Computed values

r²SCAN gives an O atom (bonded to 3 In and 1 Ga; 3.86 Å from the defect) at an O vacancy (charge 0; the missing O was bonded to 2 In, 1 Ga and 1 Zn; nearest metals Zn at 1.5 Å, In at 1.9 Å, Ga at 2.1 Å, In at 3.0 Å and Ga at 3.6 Å) in amorphous phase of InGaZnO4 (3 K/ps quench) (remark: such values missed their lab check; a learned potential made the glass; includes a lasting rearrangement of the glass) a C_Q(¹⁷O) of -2.43 MHz and an EFG tensor asymmetry of 0.89.